Computed values

## Pb4C3Ge (space group I-42m)
PET-MAD-S 1.6 (machine-learned potential) results
bulk modulus B: 69 GPa

## Cs2Mg2SbBi (space group P4mm)
DFT-r2SCAN results
directionally averaged hole effective mass (harmonic mean): 0.495 mₑ

## MoRuIrO6 (space group P3m1), biaxial ε∥ = -0.5%, (0001) plane
PET-OMat-S (machine-learned potential) results
remark: without LO-TO splitting
highest optical phonon frequency at Γ: 596 cm⁻¹

## ordered MgS0.4Te0.6 (space group I-4m2)
DFT-PBEsol results
remark: without LO-TO splitting
highest optical phonon frequency at Γ: 331 cm⁻¹